| formula | system | functional | remark | result |
|---|---|---|---|---|
| gaseous Si2F6 | name: hexafluorodisilane | binary-encounter-Bethe (BEB) theory on G0W0 levels//ωB97X-D3(BJ) | this method missed its lab check | σ_max (total electron-impact ionization) 10.9 Å² |
| non-crystalline HfO2 carrying 6.7 fluorine atoms per nm² of surface | surface Hf atom (bonded to 6 O, and to F of the adsorbate; 4.0 Å below the adsorbate-free surface's top heavy atom) beside reacted ClF3 (split into ClF2 (on Hf) and F (on Hf)), θ = 0.84 nm⁻² | r2SCAN ΔSCF on r2SCAN+rVV10 geometries | its lab check passed, but had no case like this; one small patch, and a learned potential made the glass; the surface is metastable, as it has a lower form; its calibration, in a metal, may not carry over; other products may be lower; less sure for a transition metal in a compound | Hf 4f7/2 BE (vs. E_vac of the adsorbate-free surface, one-point calibration to experiment) 21.89 eV |
| single Mo adatom at a type-A step edge (square microfacet) of Zr(0001) | - | transition-state theory on r2SCAN+rVV10 with PBEsol's prefactor | this method missed its lab check on barriers; the slab's magnetism may be an artefact; the prefactor is assumed, and may be tenfold off; only a scale, as the barrier is under 3 kT | k_ex,down per path (T = 25 °C) 6.5e+11 s⁻¹; k_ex,down per path (T = 100 °C) 9.3e+11 s⁻¹; k_ex,down per path (T = 250 °C) 1.4e+12 s⁻¹; k_ex,down per path (T = 400 °C) 1.7e+12 s⁻¹ |
| amorphous Ga-Zn oxide (Ga:Zn = 2:1) | O atom (bonded to 2 Ga and 1 Zn; 3.75 Å from the defect) at an O vacancy holding one H (charge +1; as H on metal; the missing O was bonded to 3 Ga; nearest metals Ga at 1.6 Å, Ga at 2.7 Å, Ga at 3.2 Å, Ga at 3.4 Å and Zn at 3.4 Å) | r²SCAN | not checked against measurements; a learned potential made the glass; without the cell's charged background, about 0.2 eV higher per unit of positive charge; with the core hole its sign may differ | initial-state O 1s core-level binding energy shift relative to the O average in the defect-free film 0.09 eV; initial-state oxygen 1s core-electron binding energy minus that of the same atom without the defect 0.06 eV |
| pristine (010) facet of β-phase Ga2O3 | Hf atom (bonded to 4 Cl, and to 2 O of the surface) of intact adsorbed HfCl4, θ = 0.73 nm⁻² | r2SCAN+rVV10 | the surface is metastable, as it has a lower form; at best metastable, as a reacted form is lower; a bond of the surface opens | minimum bond distance r_min(Hf–Cl) 2.31 Å; largest bonded Hf–Cl distance 2.68 Å; shortest Hf–O_surf bond distance 2.06 Å; d_max(Hf–O) to the surface 2.10 Å; height h above the top non-H atom of the adsorbate-free slab 1.7 Å |
| gaseous HOI | name: hypoiodous acid | binary-encounter-Bethe (BEB) theory on G0W0 levels//ωB97X-D3(BJ) | not checked against measurements | total ionization cross section at an incident electron energy of 70 eV 7.12 Å²; total ionization cross section at an incident electron energy of 100 eV 6.80 Å²; total ionization cross section at an incident electron energy of 200 eV 5.27 Å²; total ionization cross section at an incident electron energy of 500 eV 3.04 Å²; total ionization cross section at an incident electron energy of 1000 eV 1.83 Å² |
| pristine copper (111) surface | one impact of a neutral 25 eV Kr atom, normal incidence, impact line 0.71 Å from one top Cu atom and 1.90 Å from another top Cu atom, slab at 0 K, at peak force on the projectile | PBEsol on r2SCAN geometries | not checked against measurements; one trajectory, not a mean | potential energy with respect to the substrate at rest and the projectile at infinite separation 10.46 eV |
| corundum (alumina) | defect pair of hydrogen in an interstitial position and substitutional gallium on the aluminum site, spin state with total moment 1 μB for defect charge 0 and 0 μB for defect charge -1 | r²SCAN | one charge is never the lowest (negative U); such barriers missed their lab check, and real ones can be far lower | classical barrier for electron capture at charge state 0 (configuration-coordinate diagram) 0.17 eV; E_b (Marcus), electron capture, q = 0 0.19 eV; classical hole-capture energy barrier from the crossing of the configuration-coordinate curves, initial charge -1 0.62 eV; Marcus-theory energy barrier to hole capture, initial charge -1 0.33 eV |